DFT results

Compound & Symmetry & Theory & Result \\
\hline
Sr$_{3}$(BO$_{3}$)$_{2}$ & R-3c, No. 167 & r2SCAN & hole effective mass m$_{h}$* in the (001) plane 2.0 m_e; c-axis hole effective mass 14 m_e \\
C$_{12}$H$_{14}$O$_{10}$ & P-1, No. 2 & r²SCAN+rVV10 & m*$_{h}$,a 11 m_e \\
NaBa$_{3}$TaS$_{6}$ & R-3c, No. 167 & r²SCAN+rVV10 & hole effective mass m$_{h}$* in the (001) plane 2.9 m_e; c-axis hole effective mass 1.6 m_e \\
CaZnAsCl & R-3m & r²SCAN+rVV10 & hole effective mass m$_{h}$* in the (001) plane 0.48 m_e \\
RbNaPuBr$_{6}$ & P-31c, No. 163 & r²SCAN+rVV10 & hole effective mass m$_{h}$* in the (001) plane 4.6 m_e; c-axis hole effective mass 14 m_e \\
Rb$_{3}$UNp$_{3}$S$_{8}$ & R-3m, No. 166 & r²SCAN+rVV10 & hole effective mass m$_{h}$* in the (001) plane 0.87 m_e; c-axis hole effective mass 25 m_e \\
anti-PbCl2-type Rb$_{2}$S & - & r²SCAN+rVV10 & m*$_{h}$,b 1.5 m_e; c-axis hole effective mass 4.2 m_e; m*$_{h}$,a 5.9 m_e \\
KVMo$_{2}$O$_{8}$ & C2/c, No. 15 & r²SCAN+U & c-axis hole effective mass 7.8 m_e; m*$_{h}$,b 14 m_e \\
Mg$_{14}$TiVO$_{16}$ & P4/mmm, No. 123 & r²SCAN+U & c-axis hole effective mass 12 m_e \\
In$_{2}$S$_{5}$ & C2/c, No. 15 & r²SCAN+rVV10 & m$_{h}$* (8° from a) 1.6 m_e; m*$_{h}$,b 2.6 m_e; m$_{h}$* (8° from c*) 5.5 m_e \\
Magnéli phase Ti$_{7}$O$_{13}$ & - & r²SCAN+U & m*$_{h}$,b 1.3 m_e; hole effective mass at 3° from the a* axis 25 m_e \\
LiPaSb$_{2}$S$_{6}$ & R3, No. 146 & r²SCAN+rVV10 & hole effective mass m$_{h}$* in the (001) plane 1.3 m_e; c-axis hole effective mass 2.9 m_e \\
SrGa$_{2}$GeO$_{6}$ & C2/c, No. 15 & r2SCAN & m$_{h}$* (9° from a) 2.1 m_e; m*$_{h}$,b 5.7 m_e; m$_{h}$* (9° from c*) 6.2 m_e \\
Bi$_{2}$CmO$_{4}$At & P4/mmm, No. 123 & r2SCAN & hole effective mass m$_{h}$* in the (001) plane 1.0 m_e \\
WZ AlAs & - & r2SCAN & hole effective mass m$_{h}$* in the (001) plane 0.73 m_e; c-axis hole effective mass 1.1 m_e \\
Cs2NaInBi2 & Ibam & r²SCAN+rVV10 & m*$_{h}$,a 0.32 m_e; c-axis hole effective mass 0.98 m_e; m*$_{h}$,b 3.4 m_e \\
InNbB2O6 & Pmn21 & r2SCAN & m*$_{h}$,b 1.3 m_e; c-axis hole effective mass 1.9 m_e; m*$_{h}$,a 5.1 m_e \\
orthorhombic Sr$_{2}$SiO$_{4}$ & - & r2SCAN & m*$_{h}$,b 2.1 m_e; m*$_{h}$,a 3.0 m_e; c-axis hole effective mass 4.2 m_e \\
BaNiScS$_{3}$ & P-1, No. 2 & r2SCAN & hole effective mass at 5° from [11−1] 0.89 m_e; hole effective mass at 16° from the a* axis 2.4 m_e; hole effective mass at 2° from [011] 24 m_e \\
Cs$_{2}$NaSnOF$_{5}$ & I4mm, No. 107 & r2SCAN & hole effective mass m$_{h}$* in the (001) plane 1.6 m_e \\
Ti$_{2}$O(PO$_{4}$)$_{2}$ & P-1, No. 2 & r2SCAN & m$_{h}$* (45° from a) 6.3 m_e; effective mass of holes at 34° to the b-axis 14 m_e; effective mass of holes at 40° to the c-axis 29 m_e \\
CaBi$_{2}$S$_{4}$ & R-3m, No. 166 & r²SCAN+rVV10 & hole effective mass m$_{h}$* in the (001) plane 0.93 m_e; c-axis hole effective mass 2.3 m_e \\
Rb2K2OCl2 & I4/mmm & r²SCAN+rVV10 & hole effective mass m$_{h}$* in the (001) plane 1.2 m_e \\
AgGa5Se4S4 & P-42m & r2SCAN & hole effective mass m$_{h}$* in the (001) plane 0.63 m_e; c-axis hole effective mass 44 m_e \\
K$_{2}$CdZrO$_{4}$ & P2/m, No. 10 & r2SCAN & m*$_{h}$,b 0.64 m_e; m$_{h}$* (9° from a) 1.5 m_e; m$_{h}$* (9° from c*) 6.2 m_e \\
6H-SrMnO$_{3}$ & - & r²SCAN+U & hole effective mass m$_{h}$* in the (001) plane 1.3 m_e; c-axis hole effective mass 3.4 m_e \\
K$_{2}$SrCaF$_{6}$ & P2$_{1}$/c, No. 14 & r2SCAN & m$_{h}$* (7° from c*) 19 m_e; m*$_{h}$,b 33 m_e; m$_{h}$* (7° from a) 42 m_e \\
BaLu2Te4 & Pnma & r²SCAN+rVV10 & m*$_{h}$,a 0.22 m_e; c-axis hole effective mass 0.89 m_e; m*$_{h}$,b 1.5 m_e \\
Rb$_{2}$Zn$_{2}$AsP & P-6m2, No. 187 & r²SCAN+rVV10 & hole effective mass m$_{h}$* in the (001) plane 0.29 m_e \\
Sc$_{2}$(TeO$_{3}$)$_{3}$ & P2$_{1}$/c, No. 14 & r2SCAN & m$_{h}$* (10° from c*) 4.2 m_e; m*$_{h}$,b 7.5 m_e; m$_{h}$* (10° from a) 16 m_e \\
FrCa2Ta3O10 & P4/mmm & r2SCAN & hole effective mass m$_{h}$* in the (001) plane 2.2 m_e; c-axis hole effective mass 14 m_e \\
CsTlSnO3 & C2/c & r2SCAN & effective mass of holes at 3° to the c-axis 0.38 m_e; hole effective mass at 3° from the a* axis 11 m_e; m*$_{h}$,b 48 m_e \\